Calculated properties

1. amorphous SiO2 surface bearing 4.1 OH groups per nm², reaction O-H* + Ru(acac)2(CO)2 → O-Ru(acac)(CO)2* + Hacac (Ru(acac)2(CO)2 = bis(acetylacetonato)dicarbonylruthenium) at a full inhibitor layer of bis(dimethylamino)dimethylsilane (bound by SiMe2(NMe2)2 + H* → SiC4H12N* + C2H7N; 2.1 per nm²), less one molecule per cell,, 1.45 nm² supercell, gas pressure 10 Pa: transition-state theory on rev-vdW-DF2//r²SCAN+rVV10 (remark: not checked against measurements; one patch of a glass that a learned potential made; the reference layer relaxed to a lower form; the slab has a lower form; with estimated vibrations) activation energy for reaction out of the adsorbed state from the Arrhenius equation at 250 °C 1.84 eV, log10 of the surface reaction rate constant relative to the adsorbed state, k in s⁻¹, T = 250 °C -6.0, log kb (base 10, backward reaction, s⁻¹) at 250 °C 7.5, Ea for desorption of the gaseous product (Arrhenius, 250 °C) 0.67 eV, 250 °C desorption rate constant of the gaseous product, as log10(k/s⁻¹) 12.4, decadic logarithm of the reaction probability per incident molecule at 250 °C -16.6
2. surface-bound CH2CNH on silicon-terminated NiSi2(111): detailed balance with unit sticking on r²SCAN+rVV10//rev-vdW-DF2 (remark: the same calculation in rev-vdW-DF2 missed its lab check on binding energies) log10 of the desorption rate constant in s⁻¹ at 200 °C -4.6, log10 of the desorption rate constant in s⁻¹ at 300 °C -0.6, log10 of the desorption rate constant in s⁻¹ at 400 °C 2.3
3. Al0.67Sc0.33N in the flat-layer P6_3/mmc-type hexagonal structure (planarity imposed), cation sites 6.25% occupied by Hf and 2.08% vacant for charge neutrality, fully relaxed Al28Sc16Hf3N48 supercell, one special quasi-random structure: HSE06 on r²SCAN+rVV10 geometries (remark: not checked against measurements) valence band offset relative to the wurtzite phase (anion-aligned) 0.53 eV, conduction band minimum relative to that of the wurtzite phase, anion-aligned -0.53 eV
4. Ni3Hf2Si4 (Cmce), after r2SCAN structural relaxation, unit cell with a < c < b: HSE06 ⟨vF⟩ 5.60 ×10⁵ m/s